1. Mg3S2Se (space group Cm): PET-MAD-S 1.6 (machine-learned potential) enthalpy of formation -1.60 eV/atom
2. Sr3Al2Si2 (space group #12): PBEsol density of states within about 0.4 eV of the Fermi energy 0.365 states/eV per atom
3. Ca2Y4Au4ZnAgIn6 (space group #44): r2SCAN enthalpy of formation -0.74 eV/atom
4. W3MoC2 (space group P2/m), neutral W vacancy (site 1 of 3), 36-atom cell, from the pure elements: r2SCAN formation energy E_f 2.04 eV
5. Ni3Al3Ga (space group R-3m): MACE-MPA-0 (machine-learned potential) elastic constant C44 52.65 GPa, highest Γ-point phonon frequency of the simulation cell 368.2 1/cm, Poisson's ratio (Hill) 0.313, polycrystalline P-wave velocity 6.181 km s⁻¹, transverse sound velocity v_t of the polycrystalline aggregate 3.226 km s⁻¹, θ_D from elastic constants 451.2 K
6. TiVO3 (space group R32), neutral O vacancy (site 2 of 2), 40-atom cell: LDA total magnetic moment per cell 0.000 μ_B, maximum site-projected spin moment 2.216 μ_B
7. Cr2HfVN4(11-20) (space group #160), 7.6 Å film: PET-OMat-S (machine-learned potential) surface formation energy 1.86 J/m^2
8. La4Ge3 (space group #220): optB88-vdW (remark: doubtful) density of states within about 0.4 eV of the Fermi energy 0.546 states/eV per atom